{"compound": "LaPdAs", "space_group": "#216", "method": "PBEsol", "bulk modulus B0 [GPa]": 94}